* Hg$_{2}$ZnS$_{2}$Se (#107), at the lattice parameters of Cd$_{2}$ZnS$_{2}$Se: GGA-PBEsol density of states within about 0.2 eV of the Fermi level 0.350 states/eV per atom
* Cs$_{2}$NaVClF$_{5}$ (#107), AFM stacking of FM (001) layers: HSE net magnetic moment 0.00 μB/atom